Q: What does DFT (PBEsol) give for Ba2NiO4 (I4/mmm)?
A: The near-Fermi-level density of states (DOS, window half-width ≈ 0.2 eV) is 1.057 states/eV per atom.

Q: What does SOGGA give for Pd3La3Ge (Imm2)?
A: The near-Fermi-level density of states (DOS, window half-width ≈ 0.2 eV) is 0.610 states/eV per atom.

Task: estimate the HSE12s result for a two-dimensional crystal of MoV2S6 (C2/m) (layer number N = 1).
Answer: near-Fermi-level density of states (DOS, window half-width ≈ 0.2 eV) 0.209 states/eV per atom

Q: What does GAM give for the (001) surface of LaNiCu2 (P-1) (12.0 Å film)?
A: The near-Fermi-level density of states (DOS, window half-width ≈ 0.2 eV) is 0.733 states/eV per atom.

Task: estimate the DFT (r2SCAN) result for RhLaSi2 (Cmcm).
Answer: near-Fermi-level density of states (DOS, window half-width ≈ 0.2 eV) 0.478 states/eV per atom

Task: estimate the DFT (PBEsol) result for a (010)-oriented NiSc2As surface (Amm2) (5.5 Å thick film).
Answer: near-Fermi-level density of states (DOS, window half-width ≈ 0.2 eV) 1.229 states/eV per atom

Task: estimate the BLYP result for Sr2AgGa (Amm2).
Answer: near-Fermi-level density of states (DOS, window half-width ≈ 0.2 eV) 0.806 states/eV per atom and ⟨vF⟩ 3.767 10⁵ m/s

Task: estimate the DFT-LDA result for a (100)-oriented ScY4As5 surface (I4/m) (9.0 Å thick film).
Answer: near-Fermi-level density of states (DOS, window half-width ≈ 0.2 eV) 0.064 states/eV per atom

Task: estimate the DFT (r2SCAN) result for RhCo2Al4 (R-3m).
Answer: near-Fermi-level density of states (DOS, window half-width ≈ 0.2 eV) 0.600 states/eV per atom

Q: What does OFR2 give for SnV5 (Cmmm)?
A: The near-Fermi-level density of states (DOS, window half-width ≈ 0.2 eV) is 0.905 states/eV per atom.

Task: estimate the HSEsol result for Mg3PdZn (C2/m).
Answer: near-Fermi-level density of states (DOS, window half-width ≈ 0.2 eV) 0.248 states/eV per atom

Q: What does DFT (r2SCAN) give for the (10-10) surface of U2Ni3Al (P63/mmc) (8.9 Å film)?
A: The near-Fermi-level density of states (DOS, window half-width ≈ 0.2 eV) is 0.944 states/eV per atom, the spin polarization near the Fermi level is 17.69 % and the maximum site-projected spin moment is 2.221 Bohr magnetons.

Task: estimate the hybrid DFT (HSE06) result for GaCuAu4 (Cmmm).
Answer: near-Fermi-level density of states (DOS, window half-width ≈ 0.2 eV) 0.244 states/eV per atom

Q: What does DFT-LDA give for MoTaN (Cm)?
A: The near-Fermi-level density of states (DOS, window half-width ≈ 0.2 eV) is 0.609 states/eV per atom and the ⟨vF⟩ is 3.685 10⁵ m/s.

Q: What does DFT (r2SCAN) give for Sn2AgLa2 (P4/mbm)?
A: The near-Fermi-level density of states (DOS, window half-width ≈ 0.2 eV) is 0.585 states/eV per atom.

Task: estimate the DFT (PBEsol) result for IrTa (I41/amd).
Answer: near-Fermi-level density of states (DOS, window half-width ≈ 0.2 eV) 0.578 states/eV per atom, ⟨vF⟩ 4.777 10⁵ m/s, Voigt–Reuss–Hill shear modulus 100.0 GPa, Hill-averaged Young's modulus 269.8 GPa, single-crystal elastic constant C11 402.6 GPa and single-crystal elastic constant C12 298.9 GPa

Q: What does DFT (r2SCAN) give for a (100)-oriented AlZnZr2 surface (I4/mmm) (10.7 Å thick film)?
A: The near-Fermi-level density of states (DOS, window half-width ≈ 0.2 eV) is 0.918 states/eV per atom.

Q: What does vdW-DF-C09 give for Bi2Ir (C2/m)?
A: The near-Fermi-level density of states (DOS, window half-width ≈ 0.2 eV) is 0.503 states/eV per atom.

Task: estimate the DFT (r2SCAN) result for a (10-10)-oriented Sn3Pd2RhY3 surface (P-62m) (13.0 Å thick film).
Answer: near-Fermi-level density of states (DOS, window half-width ≈ 0.2 eV) 0.506 states/eV per atom

Q: What does DFT-LDA give for a (111)-oriented In2Sc6O surface (Fm-3m) (15.4 Å thick film)?
A: The near-Fermi-level density of states (DOS, window half-width ≈ 0.2 eV) is 1.239 states/eV per atom.

Task: estimate the rMS-RPBEl result for a (100)-oriented Mo5Nb2Ta surface (I4/mmm) (6.7 Å thick film).
Answer: near-Fermi-level density of states (DOS, window half-width ≈ 0.2 eV) 1.085 states/eV per atom

Task: estimate the DFT (r2SCAN) result for a (001)-oriented Nb2Ta2HfC5 surface (C2/m) (10.0 Å thick film).
Answer: near-Fermi-level density of states (DOS, window half-width ≈ 0.2 eV) 0.293 states/eV per atom

Task: estimate the hybrid DFT (HSE06) result for the (110) surface of Mg3Au2Zn2 (Cmmm) (11.9 Å film).
Answer: near-Fermi-level density of states (DOS, window half-width ≈ 0.2 eV) 0.340 states/eV per atom

Task: estimate the HISS result for a (111)-oriented L12 In3Yb surface (7.9 Å thick film).
Answer: near-Fermi-level density of states (DOS, window half-width ≈ 0.2 eV) 0.474 states/eV per atom